Simulation summary

| compound | space group | method | result |
|---|---|---|---|
| CoSeO3·H2O | P21/c | HSE06 | calculated least direct gap 4.71 eV |
| RbSrNpCl6 | P-31c | r2SCAN+rVV10 | calculated least direct gap 1.95 eV; calculated band gap with spin-orbit coupling 1.77 eV |